CH3CCH adsorbed on Ru(10-15) | rev-vdW-DF2 | shortest bond from adsorbate C to surface Ru: 2.12 Å | shortest bond from adsorbate H to surface Ru: 1.88 Å | longest C-H bond length within the adsorbate: 1.19 Å | longest C-C bond length within the adsorbate: 1.51 Å